Calculated properties

Calculations on silicon carbide (SiC) (Pbca) with G0W0@r2SCAN, with spin-orbit coupling where it matters, averaged at 300 K, over all directions yield an avg. mh* at the G0W0 level of 0.81 m_e. In experiments on SiC (4H, P63mc), the hole mass is 1 m_e (300 K).